Calculated properties

1. LaLuV2O8 in I-4m2, tetragonal: r2SCAN meta-GGA (remark: doubtful: it includes the strain energy of another functional's geometry) LuVO4–LaVO4 mixing energy (I41/amd endmembers as reference) 27.79 meV atom⁻¹